Task: estimate the r2SCAN result for La₂Mg₄PdPt (space group Amm2).
Answer: volume 23.6 Å³ per atom

Q: What does r2SCAN give for Sc₂MgAu₄In (space group R-3m)?
A: The volume is 18.8 Å³ per atom.

Task: estimate the r2SCAN result for Y₆AsP₂Se₃ (space group C2/m).
Answer: volume 23.8 Å³ per atom

Q: What does r2SCAN give for TaNiB (space group Pnma)?
A: The volume is 10.8 Å³ per atom.